Crystal, Space group, Functional, Result
SrCu2Sn intermetallic, R-3m, DFT-r2SCAN, Sr-4d N(EF) per eV per Sr atom 0.43; Cu-3d N(EF) per eV per Cu atom 0.055; Sn-5s N(EF) per eV per Sn atom 0.028; Sn-5p N(EF) per eV per Sn atom 0.24
Ba2Au5Sn3 intermetallic, Ibam, DFT-r2SCAN, Ba-5d N(EF) per eV per Ba atom 0.55; Au-5d N(EF) per eV per Au atom 0.10; Sn-5s N(EF) per eV per Sn atom 0.051; Sn-5p N(EF) per eV per Sn atom 0.62
BaMgAu4In2 intermetallic, R-3m, DFT-r2SCAN, Ba-5d N(EF) per eV per Ba atom 0.65; Au-5d N(EF) per eV per Au atom 0.088; In-5s N(EF) per eV per In atom 0.12; In-5p N(EF) per eV per In atom 0.72
NdTe2Se, Cmcm, r²SCAN+rVV10, Nd-5d N(EF) per eV per Nd atom 0.026; Te-5s N(EF) per eV per Te atom 0.025; Te-5p N(EF) per eV per Te atom 0.25; Se-4p N(EF) per eV per Se atom 0.024
Sr2Cu15Ga2 intermetallic, R-3m, DFT-r2SCAN, Sr-4d N(EF) per eV per Sr atom 0.51; Cu-3d N(EF) per eV per Cu atom 0.12; Ga-4s N(EF) per eV per Ga atom 0.064; Ga-4p N(EF) per eV per Ga atom 0.77
GdCu2Sn2, P4/nmm, DFT-r2SCAN, Gd-5d N(EF) per eV per Gd atom 0.43; Gd-4f N(EF) per eV per Gd atom 0.067; Cu-3d N(EF) per eV per Cu atom 0.089; Sn-5s N(EF) per eV per Sn atom 0.046; Sn-5p N(EF) per eV per Sn atom 0.30
Mn3Pt intermetallic, P63/mmc, DFT-r2SCAN, Mn-3d N(EF) per eV per Mn atom 0.39; Pt-5d N(EF) per eV per Pt atom 0.11
hafnium nitride Hf3N2, R-3c, DFT-r2SCAN, Hf-5d N(EF) per eV per Hf atom 0.40; N-2p N(EF) per eV per N atom 0.084
Ba20Al5Ru7O44, Pm, DFT-r2SCAN, Ba-5d N(EF) per eV per Ba atom 0.010; Al-3p N(EF) per eV per Al atom 0.007; Ru-4d N(EF) per eV per Ru atom 0.60; O-2p N(EF) per eV per O atom 0.048
SrIrZnGa2, P4/mmm, DFT-r2SCAN, Sr-4d N(EF) per eV per Sr atom 1.09; Ir-5d N(EF) per eV per Ir atom 0.70; Zn-3d N(EF) per eV per Zn atom 0.008; Ga-4s N(EF) per eV per Ga atom 0.022; Ga-4p N(EF) per eV per Ga atom 0.42
HoTl3 intermetallic, Pm-3m, DFT-r2SCAN, Ho-5d N(EF) per eV per Ho atom 0.68; Tl-6s N(EF) per eV per Tl atom 0.072; Tl-6p N(EF) per eV per Tl atom 0.30
strontium calcium copper germanide SrCaCu4Ge2, P-6m2, DFT-r2SCAN, Sr-4d N(EF) per eV per Sr atom 0.40; Ca-3d N(EF) per eV per Ca atom 0.35; Cu-3d N(EF) per eV per Cu atom 0.076; Ge-4s N(EF) per eV per Ge atom 0.029; Ge-4p N(EF) per eV per Ge atom 0.29
Ti4VCo3 intermetallic, Pmmm, DFT-r2SCAN, Ti-3d N(EF) per eV per Ti atom 0.79; V-3d N(EF) per eV per V atom 0.75; Co-3d N(EF) per eV per Co atom 0.20
Sc3Pt2Ga4 intermetallic, C2/m, DFT-r2SCAN, Sc-3d N(EF) per eV per Sc atom 0.44; Pt-5d N(EF) per eV per Pt atom 0.13; Ga-4s N(EF) per eV per Ga atom 0.020; Ga-4p N(EF) per eV per Ga atom 0.19
Rh4B3, R-3m, DFT-r2SCAN, Rh-4d N(EF) per eV per Rh atom 0.67; B-2p N(EF) per eV per B atom 0.075
YIrB4, Pbam, DFT-r2SCAN, Y-4d N(EF) per eV per Y atom 0.22; Ir-5d N(EF) per eV per Ir atom 0.37; B-2p N(EF) per eV per B atom 0.11
MgAu12In3 intermetallic, P4/mmm, DFT-r2SCAN, Au-5d N(EF) per eV per Au atom 0.096; In-5s N(EF) per eV per In atom 0.14; In-5p N(EF) per eV per In atom 0.47
potassium plutonium oxide K8PuO6, R-3, r²SCAN+rVV10, Pu-6d N(EF) per eV per Pu atom 0.001; Pu-5f N(EF) per eV per Pu atom 0.95; O-2p N(EF) per eV per O atom 0.036
In5GaSn intermetallic, Imma, DFT-r2SCAN, In-5s N(EF) per eV per In atom 0.12; In-5p N(EF) per eV per In atom 0.32; Ga-4s N(EF) per eV per Ga atom 0.13; Ga-4p N(EF) per eV per Ga atom 0.31; Sn-5s N(EF) per eV per Sn atom 0.080; Sn-5p N(EF) per eV per Sn atom 0.48
Fe7Zn, I4/mmm, DFT-r2SCAN, Fe-3d N(EF) per eV per Fe atom 0.61; Zn-3d N(EF) per eV per Zn atom 0.022
Ca3Rh2Ga4 intermetallic, C2/m, DFT-r2SCAN, Ca-3d N(EF) per eV per Ca atom 0.30; Rh-4d N(EF) per eV per Rh atom 0.47; Ga-4s N(EF) per eV per Ga atom 0.051; Ga-4p N(EF) per eV per Ga atom 0.49
Ta2VRu3 intermetallic, Pmma, DFT-r2SCAN, Ta-5d N(EF) per eV per Ta atom 0.58; V-3d N(EF) per eV per V atom 0.95; Ru-4d N(EF) per eV per Ru atom 0.34
BaZnSn, P63/mmc, DFT-r2SCAN, Ba-5d N(EF) per eV per Ba atom 0.27; Zn-3d N(EF) per eV per Zn atom 0.003; Sn-5s N(EF) per eV per Sn atom 0.001; Sn-5p N(EF) per eV per Sn atom 0.12
CsPt(PO4)2, R-3, DFT-r2SCAN, Pt-5d N(EF) per eV per Pt atom 0.74; P-3p N(EF) per eV per P atom 0.006; O-2p N(EF) per eV per O atom 0.31